First-principles data

Within GGA-PBE, V_Hf[0] in rhombohedral HfZrTi2N4 in R-3m (periodic cell with 32 atoms) is found to have a mean outward shift of the defect site's first shell of neighbours of 0.080 Å and a largest shift of a host atom of 0.098 Å.
Within rSCAN, a free-standing 2D crystal of MgP2SnS6 is found to have an electron affinity of 3.8 eV.
Sc2GeSiO7 in Cm was studied in GGA-PBEsol, where its electron effective mass equals 2.20 electron masses.
orthorhombic ordered Na0.75Li0.25C in Pmm2 was studied in GGA-PBE, where its highest zone-centre vibration of the computed cell equals 1881 cm⁻¹.